Calculated properties

DFT (r2SCAN) gives an W atom dissolved interstitially in amorphous GeSe (net charge 0, mean of the cells) (remark: a learned potential made the glass; a saddle is unconfirmed) a Bader charge of tungsten (W) at the saddle point of the diffusion hop of 1.07 e, a M$_{tot}$ (migration transition state) of 1 μB, a NN distance of W (migration transition state, TS) of 2.40 Å and a strain energy of the glass at the transition state of migration of 5.44 eV.